With PET-OMAD-S (machine-learned potential), we obtain for ZnAl2B6 (P6/mmm) a lowest zone-center optical phonon frequency (negative if imaginary) of 151.7 cm⁻¹. Calculations on ZrB12 (Fm-3m, cubic) with r²SCAN yield a lowest zone-center optical phonon frequency (negative if imaginary) of 195.9 cm⁻¹. Calculations on hcp Ru (P63/mmc) (+1.6% biaxial strain in the (0001) plane) with GFN1-xTB (tight binding) yield a lowest zone-center optical phonon frequency (negative if imaginary) of 153.9 cm⁻¹. With SevenNet-0 (machine-learned potential), we obtain for Mn2TaNbO8 (P2, monoclinic) a lowest zone-center optical phonon frequency (negative if imaginary) of 105.1 cm⁻¹. With r²SCAN, we obtain for Cr2Ir2Co2GaSi (P-4m2, tetragonal) a lowest zone-center optical phonon frequency (negative if imaginary) of 107.6 cm⁻¹. With GGA-PBEsol, we obtain for Y2Zr2Se3S3 (Pm, monoclinic) a lowest zone-center optical phonon frequency (negative if imaginary) of 94.34 cm⁻¹. With r²SCAN+D4, we obtain for C8O4Te2 (Pnnm, orthorhombic) a lowest zone-center optical phonon frequency (negative if imaginary) of 20.16 cm⁻¹. With r²SCAN, we obtain for CoPt2Cu3 (Pmmm) a lowest zone-center optical phonon frequency (negative if imaginary) of 58.09 cm⁻¹. With PET-OMAD-S (machine-learned potential), we obtain for SrCd3Au4 (P3m1, trigonal) a lowest zone-center optical phonon frequency (negative if imaginary) of 31.42 cm⁻¹. With GGA-PBEsol, we obtain for ThSnTe3 (P2_1/m, monoclinic) a lowest zone-center optical phonon frequency (negative if imaginary) of 42.84 cm⁻¹. Calculations on FePd6Cu (P4/mmm, tetragonal) with LDA yield a lowest zone-center optical phonon frequency (negative if imaginary) of 108.4 cm⁻¹. With PET-MAD-S 1.6 (machine-learned potential), we obtain for La4CSeS (Imma, orthorhombic) a lowest zone-center optical phonon frequency (negative if imaginary) of 64.31 cm⁻¹. Calculations on C5H4Br2OS2 (C2/c, monoclinic) with rVV10 yield a lowest zone-center optical phonon frequency (negative if imaginary) of 40.98 cm⁻¹. Calculations on FePdCu2 (I-4m2) with LDA yield a lowest zone-center optical phonon frequency (negative if imaginary) of 163.3 cm⁻¹. With GGA-PBEsol, we obtain for AuAg4In (Cmmm, orthorhombic) a lowest zone-center optical phonon frequency (negative if imaginary) of 67.36 cm⁻¹. Calculations on Nb4Cu (Fmmm) with MACE-MPA-0 (machine-learned potential) yield a lowest zone-center optical phonon frequency (negative if imaginary) of 59.29 cm⁻¹.